Computed values

transition-state theory on optB88-vdW//r²SCAN+rVV10 run on clean Pt(111), H2 adsorbed on a full inhibitor layer of (dimethylamino)trimethylsilane (bound by SiMe3(NMe2) → SiC5H14N* + ½ H2; 1.8 per nm²), cell footprint 1.67 nm², gas pressure set to 10 Pa (remark: r2SCAN+rVV10 missed its lab check on layers' densities and losses) finished: log10 of the equilibrium fractional coverage by the intact molecule, ignoring reactions (250 °C) = -8.6